Simulation summary

## VW2MoS8 (No. 156), at p = 2 GPa
PBE+D3(BJ) results
volume: 16.6 Å³ per atom

## RbNa5S6 (Amm2)
AM05 results
volume: 25.2 Å³ per atom

## Pb2NbRuO6 (No. 123), -1.5% (001) biaxial strain
GGA-PBE results
volume: 12.9 Å³ per atom

## Ni3ZnO4 (No. 223)
GGA-PBE results
volume: 9.6 Å³ per atom

## Ti10FeSb5 (No. 97)
GGA-PBE results
volume: 18.0 Å³ per atom

## SnSi7 (No. 160)
DFT-LDA results
volume: 21.0 Å³ per atom

## HfTi3Si4 (Pm), +1% uniaxial strain along [010]
revPBE results
volume: 15.9 Å³ per atom

## CoAuSn8 (No. 21), uniaxial strain ∥ [100]: -3%
GGA-PBEsol results
volume: 22.9 Å³ per atom